First-principles data

[rev-vdW-DF2] CHCHCH* → C2H2* + CH* on Rh(100): C–C distance at the transition state (breaking bond) = 1.68 Å, magnitude of the imaginary vibrational wavenumber at the saddle point, slab kept rigid = 335 1/cm, transition-state net Bader charge of the adsorbate = -0.59 e, ZPE difference between transition state and initial state = -0.11 eV